We ran r2SCAN-L on Sn2Pb3Se3Te2 (R-3m) (remark: doubtful: it includes the strain energy of another functional's geometry) and found that its E_form is -0.49 eV per atom.
We ran r2SCAN+D3(BJ) on C12H14Cl4N4O2Pt (P-1, #2) (at 3 gigapascals) and found that its longest N–X distance (X = first-shell neighbor) is 1.027 Å and its relative change in volume ΔV/V_0 is -11.78 %.